DFT results

A C atom (in a molecule with no bond to the surface; bonded to 2 H and 2 C; one of 2 alike) of intact adsorbed BuSH on α-cristobalite SiO$_2$(101) surface with 4.9 single silanol groups per nm² (coverage 0.61 × 10¹⁴ cm⁻²) was studied in PBEsol ΔSCF on r2SCAN+rVV10 geometries (remark: not checked against measurements), where its core-level C 1s binding-energy shift (relative to C bonded to 2 H and 2 C in gaseous BuSH, 1.52 and 1.53 Å from its heavy neighbours) equals -0.50 eV.